First-principles data

Calculations on Ti$_5$AlMo$_3$Ni$_3$ [Cmm2] with GGA-PBEsol (remark: doubtful: the cell and its end members may not have kept one structure) yield an enthalpy of mixing ΔH$_{mix}$ from the P4/mmm end members Ti$_2$MoNi and Al$_2$MoNi of -0.040 meV atom⁻¹.